r²SCAN+rVV10//rev-vdW-DF2 gives an adlayer of cod on Si-terminated PtSi(011) (axes b < a < c) (1.58 nm² cell, cod: 1,5-cyclooctadiene) (remark: not checked against measurements; the surface itself rearranges; a forced packing, past saturation) an average adsorption energy per adsorbate at a coverage of 4.4 nm⁻² (negative if bound) of -0.15 eV. PBEsol + Boltzmann transport with a constant mean free path predicts that WGe2 (tungsten digermanide) in Pnma, no. 62 (r²SCAN meta-GGA geometry, axes labelled c, a, b from longest to shortest) (remark: the same calculation in r2SCAN missed its lab check; a component's sign depends on the scattering that is assumed) has an ordinary Hall coefficient for B ∥ a and ωcτ ≪ 1 at 295 K (RH < 0 for electrons) of 10.9 ×10⁻¹⁰ m³/C, an ordinary low-field Hall coefficient RH for B ∥ b at 295 K (negative for electrons) of -37.7 ×10⁻¹⁰ m³/C, an initial slope dρ_H/dB of the ordinary Hall resistivity at 295 K for B ∥ c (negative if electron-like) of 3.55 ×10⁻¹⁰ m³/C and an ordinary RH at 295 K (low-field limit, directional average, negative if electron-like) of -7.75 ×10⁻¹⁰ m³/C.